Calculated properties

transition-state theory on rev-vdW-DF2//r²SCAN+rVV10 predicts that the reaction [C11H19O2]* + HfCp(NMe2)3 → NMe2* + [C11H19O2]Hf(C5H5)(NMe2)2* (HfCp(NMe2)3 = (cyclopentadienyl)tris(dimethylamido)hafnium) at a full inhibitor layer of 2,2,6,6-tetramethyl-3,5-heptanedione (enol) (bound by Hthd + OH* → C11H19O2* + H2O; 1.4 per nm²), less one molecule per cell, on amorphous SiO2 with 4.1×10¹⁴ OH/cm² (1.45 nm² cell, gas at 10 Pa) (remark: not checked against measurements; an unconfirmed saddle; one patch of a glass that a learned potential made; the slab has a lower form; with estimated vibrations) has a log10 of the rate constant of the reaction from the adsorbed state in s⁻¹ (250 °C) of -19.6.

LAK on r²SCAN geometries predicts that an O atom (bonded to 2 In and 1 Ga; 2.77 Å from the defect) at interstitial H (charge -1; as H on metal; nearest metals In at 1.9 Å, In at 2.0 Å, Zn at 2.8 Å, In at 2.9 Å and Ga at 3.2 Å) in a-InGaZnO (In:Ga:Zn = 1:4:1) (remark: such values missed their lab check; a learned potential made the glass; usually not the lowest form at this charge) has a quadrupole coupling C_Q of ¹⁷O of 3.83 MHz.

r²SCAN predicts that diffusion of the Co vacancy along the coincidence interface of Si-terminated CoSi2(111) with Si-terminated 3C-SiC(111) (matched at 9:13 surface cells, rotated by 13.9°, SiC strained by 1.5% and 1.5%) (remark: this method missed its lab check; an idealized interface) has a migration barrier (along [-101]) of 2.65 eV, a migration barrier (along [1-21]) of 2.65 eV, a migration barrier in the easiest direction minus the bulk's of 0.03 eV and a migration barrier in the easiest direction minus the bulk's, plus the segregation energy of -0.85 eV.

HISS gives a dangling bond on twofold Al-coordinated O with H added near the interface between amorphous Al2O3 and a MoS2 monolayer (1.2 Å into the amorphous Al2O3 from interface 1) (remark: one site in one model; a lower structure may be missing; not checked against measurements) a binding energy (positive if bound) relative to a free H atom (charge 0 before and after) of 5.64 eV, a binding energy (positive if bound) relative to a free H atom (Fermi level at mid-gap of monolayer MoS2) of 4.91 eV and a binding energy (positive if bound) relative to a free H atom (Fermi level at the CBM of monolayer MoS2) of 3.84 eV.

PBEsol on HSE06 geometries predicts that H_i-H_i in rutile titanium dioxide (charge 0, spin 1, about C1 symmetry, nucleus: O with 3 Ti at 1.88 to 2.03 Å, 2.03 Å from the atom with the most spin) (remark: the sign means little, as η is near 1) has a quadrupole coupling eQVzz/h of ¹⁷O of 0.90 MHz.

harmonic transition-state theory on r²SCAN+rVV10//rev-vdW-DF2 gives SiCl3* -> SiCl2* + Cl* on δ-Ni2Si(100) with Ni termination, in the b < a < c setting (remark: the same calculation in rev-vdW-DF2 missed its lab check on barriers) a log10 of the forward rate constant in s⁻¹ (200 °C) of 11.4, a log10 of the forward rate constant in s⁻¹ (300 °C) of 11.6, a log10 of the forward rate constant in s⁻¹ (400 °C) of 11.7 and a log10 of the backward rate constant in s⁻¹ (300 °C, per site at unit coverages) of 8.7.

r²SCAN+rVV10 predicts that the reaction SbH3(g) → SbH2* + H* (dissociative adsorption; SbH2 goes to the Si atom and H to the Ge atom) at the two atoms of one dimer (bare Si and bare Ge) on clean Si(001)-(2×1) (2.36 nm² cell) has a zero-point correction to the activation barrier (from the adsorbed state) of -0.07 eV, a zero-point correction to the transition-state energy (relative to the separated reactants) of -0.01 eV, a zero-point correction to the adsorption energy before reaction of 0.06 eV and a zero-point correction to the reaction energy (from the separated reactants to the product) of 0.07 eV.

r²SCAN + a Boltzmann size-effect model predicts that Pd5Ca (space group P6/mmm) (averaged over orientations, single crystal with fully diffuse surfaces) (remark: not checked against measurements; its bulk resistivity comes from a calculation that missed its lab check) has a square-wire resistivity at 295 K (5 nm wide) of 41.7 μΩ cm, a square-wire resistivity at 295 K (10 nm wide) of 30.7 μΩ cm, a square-wire resistivity at 295 K (20 nm wide) of 25.2 μΩ cm and a square-wire resistivity at 295 K (50 nm wide) of 22.0 μΩ cm.

RPBE//r²SCAN+rVV10 gives the etch step *RuO + *Cl → RuOCl(g) (the Ru is an adatom, and takes Cl from the terrace) on Ru(0001) + 4.0 Cl nm⁻² (terrace) (1.01 nm² cell) (remark: not checked against measurements; a higher saddle may lie on the way) an activation barrier of 0.41 eV.

scalar-relativistic r²SCAN gives a single gas-phase pair of neutral Li and Na atoms (lowest electronic state found, spin-unrestricted) an expectation value of S² (0.05 Å apart) of 2.01, an expectation value of S² (0.07 Å apart) of 2.01, an expectation value of S² (0.1 Å apart) of 0.00, an expectation value of S² (0.125 Å apart) of 0.00, an expectation value of S² (0.15 Å apart) of 0.00 and an expectation value of S² (0.2 Å apart) of 2.00.

optB88-vdW//rev-vdW-DF2 gives conversion of the ring species cyclo[CCHCHCH(O)CHCH]* to cyclo[CCCHCH(O)CHCH]* with release of H* onto Mo(110) (remark: not checked against measurements) a reaction energy (each species adsorbed separately) of -0.56 eV.

ωB97X-D3(BJ) gives gaseous IrClBr2 (name: dibromochloroiridium) a lowest Hirshfeld spin population on one Br atom of 0.13 and a highest Hirshfeld spin population on one Br atom of 0.27.

PBE0-D3(BJ)//ωB97X-D3(BJ) predicts that gaseous GeFBr3 (name: tribromofluorogermane) has a vertical ionization energy of 10.71 eV.

LAK on r²SCAN geometries predicts that an O atom (bonded to 3 Ga; 2.56 Å from the defect) at an O vacancy (charge 0; the missing O was bonded to 1 In and 2 Ga; nearest metals Ga at 1.5 Å, Ga at 1.6 Å, In at 2.3 Å, Zn at 3.1 Å and Ga at 3.4 Å) in a-InGaZnO (In:Ga:Zn = 1:1:2) (remark: such values missed their lab check; a learned potential made the glass) has a quadrupole coupling C_Q of ¹⁷O of 5.69 MHz.

HISS predicts that a peroxide O-O dimer (self-trapped holes, defect charge +2) in amorphous In-Ga-O (1:1 In:Ga) (on atoms within a few Å of an O site at the top of the valence band, originally bonded to Ga at 1.82 Å, Ga at 1.88 Å, In at 2.26 Å) (remark: a learned potential made the glass; not checked against measurements, and a related check on crystals missed; a single hole may be bound too weakly; one site in one model) has an effective correlation energy U of -0.57 eV.

RPBE ΔSCF on r²SCAN+rVV10 geometries gives a Hf atom (bonded to 2 Cl and 10 C) of gaseous dichlorobis(cyclopentadienyl)hafnium (HfCp2Cl2) (isolated molecule) (remark: its lab check passed, but lacked some of these elements; its calibration, in a metal, may not carry over; less sure for a transition metal in a compound) a core-level Hf 4f7/2 binding energy (from the vacuum level, calibrated to one measured line) of 21.94 eV.

DFT-LDA gives wurtzite-type GaN with magnesium substituted on 16.7% and silicon on 16.7% of the cation sites ((0001) film at -2% biaxial strain, one quasi-random Ga32Mg8Si8N48 cell, single domain) (remark: the same calculation in r2SCAN+rVV10 missed its lab check) a piezoelectric constant d33,f of a clamped film (along its normal) of 1.73 pm/V.

r²SCAN gives the 14 non-hydroxyl O atoms (those within 4 Å of the defect) at an O vacancy holding two H (charge +2; as one H on metal and a hydroxyl; the missing O was bonded to 2 In, 1 Ga and 1 Zn; nearest metals Zn at 2.0 Å, Ga at 2.1 Å, In at 2.6 Å, In at 2.7 Å and Ga at 3.3 Å) in low-density amorphous structure of InGaZnO4 at 4.75 grams per cubic centimetre (remark: not checked against measurements; a learned potential made the glass; without the cell's charged background, about 0.2 eV higher per unit of positive charge) a mean initial-state O 1s binding-energy shift (relative to the same atoms without the defect) of 0.31 eV.

rev-vdW-DF2 gives the reaction Co(CH2CHCH2)(CO)3(g) + 2 SiH3CH3(g) → CoSi2(s) + 3/2 C2H4(g) + C2H2(g) + 3 CO(g) + 9/2 H2(g) (remark: this method missed its lab check, putting depositions too far uphill) an electronic reaction energy of 4.96 eV, a reaction free energy with each gas at 1 bar (200 °C) of 0.07 eV, a reaction free energy with each gas at 1 bar (300 °C) of -0.80 eV and a reaction free energy with each gas at 1 bar (400 °C) of -1.68 eV.

GGA-PBEsol gives wurtzite-type AlN with magnesium substituted on 25% and tantalum on 12.5% of the cation sites ((0001) film at +2% biaxial strain, one quasi-random Al30Mg12Ta6N48 cell) (remark: the same calculation in r2SCAN+rVV10 missed its lab check) an optical permittivity perpendicular to c of 5.24 and an optical permittivity along c of 5.71.

scalar-relativistic PBE0 predicts that a single gas-phase pair of neutral Nb and Pt atoms (lowest electronic state found, relative to the separate atoms) (remark: not checked against measurements) has an interaction energy (0.35 Å apart) of 10704.7 eV, an interaction energy (0.4 Å apart) of 7354.8 eV, an interaction energy (0.45 Å apart) of 5134.3 eV, an interaction energy (0.5 Å apart) of 3635.4 eV, an interaction energy (0.6 Å apart) of 1962.7 eV and an interaction energy (0.7 Å apart) of 1135.2 eV.

r²SCAN predicts that interstitial H in amorphous In-Zn oxide (In:Zn = 2:1) (charge -1, as a hydroxyl whose O is bonded to Zn at 2.08 Å, In at 2.24 Å, Zn at 2.26 Å, with the next O 1.87 Å from H) (remark: a learned potential made the glass; this method's wavenumbers just missed their lab check) has a harmonic O-H stretch wavenumber of 3420 cm-1, a O-H bond length of 0.980 Å and a Bader charge of H of 0.58 e.

ωB97M-V//ωB97X-D3(BJ) gives the gas-phase dissociative ionization e⁻ + SiBr(OMe)2 → SiBr(OMe) + OCH3⁺ (rearranged) + 2 e⁻ (remark: not checked against measurements) a thermochemical threshold energy at 0 K of 9.85 eV.

HSE06 + transition-state theory with r²SCAN prefactors predicts that V_O in amorphous Ga-Zn-O (Ga:Zn = 2:1 at. ratio) (168-atom sample no. 2) (remark: a learned potential made the glass; not checked against measurements) has a log10 of the defect's diffusivity in cm²/s (at 100 °C, Fermi level at the conduction band minimum, with trapping at charge 0) of -29.8, a log10 of the defect's diffusivity in cm²/s (at 200 °C, Fermi level at the conduction band minimum, with trapping at charge 0) of -23.5, a log10 of the defect's diffusivity in cm²/s (at 300 °C, Fermi level at the conduction band minimum, with trapping at charge 0) of -19.3 and a log10 of the defect's diffusivity in cm²/s (at 400 °C, Fermi level at the conduction band minimum, with trapping at charge 0) of -16.4.

rev-vdW-DF2//r²SCAN+rVV10 gives the removal of one surface atom as ZrBr4(g) on initially clean monoclinic ZrO2(-111) with 5.3 O per nm² each replaced by 2 Br (1.33 nm² cell) (remark: not checked against measurements; a rebuilt layer, which a real surface needn't reach; an upper bound) a removal energy (at the easiest site found, with any ligands taken from the surface) of 2.93 eV.

PBE0-D3(BJ)//ωB97X-D3(BJ) predicts that the gas-phase ion-pair formation e⁻ + BCl2(NMe3) → BCl(NMe3)⁺ + Cl⁻ + e⁻ (remark: not checked against measurements) has a thermochemical threshold energy at 0 K of 6.87 eV.

PBEsol on HSE06 geometries predicts that the model's 11 O atoms bonded to four Hf in the amorphous HfO2 in a stack of amorphous HfO2 on amorphous InGa3Zn2O8 (remark: atoms' shifts narrowly missed their lab check; one small model of the interface; includes this model's interface dipole) has a mean initial-state O 1s binding-energy shift (relative to the mean line inside the amorphous InGa3Zn2O8) of -0.57 eV, a lowest initial-state O 1s binding-energy shift (relative to the mean line inside the amorphous InGa3Zn2O8) of -0.97 eV and a highest initial-state O 1s binding-energy shift (relative to the mean line inside the amorphous InGa3Zn2O8) of -0.10 eV.

HSE gives a V_Zn + 2H complex near the amorphous Al2O3/amorphous InGaZn4O7 interface (2.4 Å into the amorphous InGaZn4O7 from interface 1) (remark: one site in one model) a net spin moment (charge state +1) of 1 μB and a largest Hirshfeld spin of one atom, on O (charge state +1) of 0.82 μB.

ωB97M-V/SMD//B3LYP-D4 with no outer waters predicts that [Cu(C5H7NO4)(H2O)3] in water (square pyramidal, doublet, ligand bound by 1 amine N and 1 carboxyl O; ligand, in any protonation state: L-glutamate) has a HOMO energy of -9.882 eV, a LUMO energy (may be a diffuse state) of -0.600 eV, a continuum solvation energy of -177.3 kJ/mol and a dipole moment of 11.80 D.

r²SCAN+rVV10 gives a free-standing (111) slab of polar orthorhombic (Pca21) Hf0.5Zr0.5O2 with 4 cation layers (polar axis c, Hf and Zr in alternate planes, with 1 × (F⁻ added on the positive face and O replaced by F on the negative face) per 45 Å² cell) (remark: not checked against measurements; the k-mesh can miss a band edge) an electron affinity (from the bulk band edge, polarization's positive face) of 3.09 eV and an electron affinity (from the bulk band edge, polarization's negative face) of 2.70 eV.

scalar-relativistic MP2 predicts that a single gas-phase pair of neutral Sr and Hg atoms (lowest electronic state found, head-on collision, by centre-of-mass energy) (remark: not checked against measurements) has a distance of closest approach (at 1000 eV) of 0.724 Å and a distance of closest approach (at 3000 eV) of 0.526 Å.

harmonic transition-state theory on r²SCAN+rVV10//rev-vdW-DF2 gives *CHNH2 → *CHNH + *H on NiSi2(111) (Si-terminated) (remark: the same calculation in rev-vdW-DF2 missed its lab check on barriers) a log10 of the forward rate constant in s⁻¹ (200 °C) of 6.3, a log10 of the forward rate constant in s⁻¹ (300 °C) of 7.4, a log10 of the forward rate constant in s⁻¹ (400 °C) of 8.2 and a log10 of the backward rate constant in s⁻¹ (300 °C, per site at unit coverages) of 6.2.